First-principles data

r²SCAN gives a Zn atom (bonded to 4 O; 2.93 Å from the defect) at an O vacancy (charge 0; the missing O was bonded to 2 In and 2 Ga; nearest metals In at 1.6 Å, Ga at 2.0 Å, Ga at 2.4 Å, In at 2.6 Å and Zn at 2.9 Å) in amorphous-phase InGaZnO4 (remark: not checked against measurements; a learned potential made the glass; with the core hole its sign may differ) a Zn 1s BE shift (initial state only) vs. mean Zn BE of the defect-free film of 0.09 eV and a defect-induced initial-state shift in the Zn 1s binding energy of the same atom of 0.13 eV.